Crystal & Symmetry & Case & Theory & Remark & Result \\
\hline
β-Si$_3$N$_4$ & P6$_3$/m, #176 & biaxially strained by -2.4% in the (10$\bar{1}$0) plane, cell otherwise fixed & non-SCC DFTB (tight binding) & - & strain energy 29.11 meV atom⁻¹; avg. in-plane stress (+ = tension) -19.47 GPa \\
Al1 Cu2 Ga1 O4 & P$\bar{3}$m1, #164 & -1.6% equibiaxial strain in (10$\bar{1}$0) & DFT-PBE & - & strain energy 7.615 meV atom⁻¹; avg. in-plane stress (+ = tension) -6.859 GPa \\
Co1 Fe1 Pd1 & P3m1, #156 & uniaxial strain ∥ [0001]: +2%, transverse dimensions constant & MACE-MPA-0 (machine-learned potential) & - & strain energy 4.650 meV atom⁻¹; longitudinal stress in uniaxial tension (+) or compression (−) 5.489 GPa \\
Ge2 S1 Te1 & Pm, #6 & -0.8% equibiaxial strain in (001) & DFT-PBE & - & strain energy 1.165 meV atom⁻¹; avg. in-plane stress (+ = tension) -0.733 GPa \\
Ag2 Al3 Co2 In3 & Pm, #6 & -4.5% equibiaxial strain in (001) & PET-OMat-S (machine-learned potential) & - & strain energy 18.46 meV atom⁻¹; avg. in-plane stress (+ = tension) -1.851 GPa \\
Ba2 O1 S1 & R$\bar{3}$m, #166 & +2% equibiaxial strain in (0001) & PBE+D3(BJ) & - & strain energy 6.322 meV atom⁻¹; avg. in-plane stress (+ = tension) 1.832 GPa \\
Ge1 Si1 Sn2 & Pmm2, #25 & -2.25% [100] uniaxial strain & SevenNet-0 (machine-learned potential) & doubtful: it relaxed to a cell whose proportions differ from the given one's by over 8% & strain energy 0.982 meV atom⁻¹; longitudinal stress in uniaxial tension (+) or compression (−) -0.503 GPa \\
GaAlAsSb & R3m & +1.6% biaxial strain in the (0001) plane, other dimensions held & DFT-PBE & - & strain energy 5.054 meV atom⁻¹; avg. in-plane stress (+ = tension) 1.885 GPa \\